Calculated properties

Q: What does r²SCAN+rVV10 give for a single Co adatom on 1.5% biaxially tensile-strained Al(111) (remark: this method missed its lab check on metal adatoms; functionals disagree on its spin; one such structure, met by chance)?
A: The adsorption energy from the free atom, once it has entered or rearranged the surface is -4.869 eV.